crystal; symmetry; case; theory; remark; total magnetic moment per atom [μ_B/atom]
AgMnO2; C2/m; -; PBEsol+SOC; not the ground state; 1.00
CoMnS3; P21/m; -; DFT (LDA); -; 0.48
HoAu2; I4/mmm; (001) surface, d_slab = 4.5 Å; HISS; -; 1.41
CuTa2O6; Imm2; (100) surface, d_slab = 11.3 Å; r2SCAN+D3(BJ)-ATM; -; 0.11